Simulation summary

With DFT-HSE06, we obtain for ordered SbTe₀.₅Se₀.₅ (space group P3m1) (remark: doubtful: the gap is so narrow that the bands may be crossed or inverted) a calculated VBM–CBM gap of 0.1 eV.
With DFT-PBE, we obtain for WHfSbP (space group Imm2) ((001) plane strained biaxially by +2.4%) a calculated VBM–CBM gap of 0.0 eV.